[010]-tilt symmetric (101) grain boundary in WSi₂ (C11b structure) / PBEsol with spin–orbit coupling + Landauer transport (remark: the same calculation in r2SCAN missed its lab check on pure metals' clean boundaries; sensitive to the cell, as the crystal has few channels) / specific resistance 3.13 fΩ m² / mean electron reflection probability 32.0 % / Landauer conductance per area 0.1023 ×10¹⁵ S/m²
amorphous In-Ga-Zn-O (In:Ga:Zn = 2:2:1), O atom (bonded to 2 In and 1 Ga at 1.81 to 2.17 Å), quenched, defect-free, sample ID 3 / HSE06 on r2SCAN geometries (remark: such values missed their lab check; a learned potential made the glass) / quadrupole coupling C_Q of ¹⁷O 4.30 MHz
Ag (Fm3̄m, #225), unsupported 0.41-nm-thick nanosheet with (100) faces, made, 2-atomic-layer film with current flowing along [011] at 300 K / RPBE on rescaled r2SCAN geometries (remark: not checked against measurements) / ballistic conductance per width (Fermi level shifted by -0.2 eV) 4.95 G₀/nm / ballistic conductance per width (Fermi level shifted by -0.1 eV) 5.07 G₀/nm / ballistic conductance per width (Fermi level shifted by +0.1 eV) 5.28 G₀/nm / ballistic conductance per width (Fermi level shifted by +0.2 eV) 5.39 G₀/nm
dissociation of an isolated MoCl(CO)₄ molecule into Mo(CO)₄ and Cl⁻ upon capture of a free electron / r2SCAN-D4//ωB97X-D3(BJ) (remark: not checked against measurements) / thermochemical threshold energy at 0 K -0.47 eV
GaN (P6₃mc, #186), wurtzite, uniaxial tension along [21̄1̄0], all other stress components relaxed / PBEsol (remark: the same calculation in r2SCAN missed its lab check) / ideal tensile strength (first peak of the true stress) 36.6 GPa
PbS (Fm3̄m, #225), 1/2[110](001) slip, d = 2.99 Å between the atomic planes on either side of the cut / r2SCAN / slip vector length 4.225 Å
RuAl (Pm-3m), Pd on Ru's site / PBEsol on r2SCAN geometries (remark: not checked against measurements) / solution energy (against bulk Pd and bulk Ru) -1.03 eV
m-HfO₂, Hᵢ–Va_Hf complex, defect charge of -3 / r2SCAN / Bader charge of O (one atom 3.8 Å from the defect's centre) -1.36 e / Bader charge of Hf (one atom 3.9 Å from the defect's centre) 2.64 e
reaction GeHCl⁺(g) → GeH⁺(g) + Cl(g) / ωB97M-V//ωB97X-D3(BJ) (remark: not checked against measurements) / dissociation energy at 0 K 2.35 eV
gaseous ZnMe(O2CH), name: (formato)(methyl)zinc / r2SCAN-D4//ωB97X-D3(BJ) (remark: not checked against measurements) / vertical ionization energy 10.09 eV / adiabatic ionization energy 9.63 eV / adiabatic electron affinity 0.21 eV / anion vertical detachment energy 1.29 eV
amorphous In-Ga oxide (In:Ga = 1:2), In atom (bonded to 5 O at 2.10 to 2.20 Å), defect-free, quenched sample 1 / HSE06 on r2SCAN geometries (remark: such values missed their lab check, which had only other elements; a learned potential made the glass) / quadrupole coupling C_Q of ¹¹⁵In 156 MHz
alpha-Ga2O3 (R-3c), C on O's site / G0W0@r2SCAN + r2SCAN relaxation energies (remark: the host's gap may be too narrow; not converged with the cell's size; not checked against measurements) / transition level above valence band (-1/-2) 4.12 eV
an adlayer of atomic N on W(110), 1.14 nm² cell / RPBE//rev-vdW-DF2 / mean formation energy per adsorbate (14.1 per nm², against N2(g)) -0.84 eV
tetragonal (P42/nmc) ZrO2 with Y on 6.25% of the cation sites and compensating vacancies on 1.56% of the O sites, clamped to the polar phase's (111) plane at -1% biaxial strain, in its own lowest orientation, one quasi-random Zr30Y2O63 cell / r2SCAN+rVV10 (remark: not checked against measurements) / shortest edge of the pseudocubic cell 5.081 Å / middle edge of the pseudocubic cell 5.092 Å / longest edge of the pseudocubic cell 5.187 Å
amorphous In-Ga-Zn-O (In:Ga:Zn = 10:1:1), O atom (bonded to 3 In; 3.13 Å from the defect) at an O vacancy (charge 0; the missing O was bonded to 3 In; nearest metals In at 1.9 Å, In at 2.0 Å, In at 2.3 Å, In at 3.5 Å and In at 3.8 Å) / LAK on r2SCAN geometries (remark: such values missed their lab check; a learned potential made the glass; it may ionize in a larger cell) / quadrupole coupling C_Q of ¹⁷O 5.04 MHz
dissociation of adsorbed cyclo[C(C(CH₃)₂)CHCHC(CH₂)CHCH] into cyclo[C(C(CH₂)(CH₃))CHCHC(CH₂)CHCH]* and H* on Ru(0001) / rev-vdW-DF2 (remark: not checked against measurements) / reaction energy (each species adsorbed separately) -0.49 eV